DFT results

| crystal | space group | case | method | density of electronic states g(E) within roughly 0.2 eV on either side of the Fermi level [states/eV per atom] | average electron speed at the Fermi level [10⁵ m/s] | axial stress under uniaxial loading (tensile positive) [GPa] |
|---|---|---|---|---|---|---|
| MoGeO2 | R-3m | -3% uniaxial strain along [11-20] | HSE06 | 0.287 | 6.826 | -6.135 |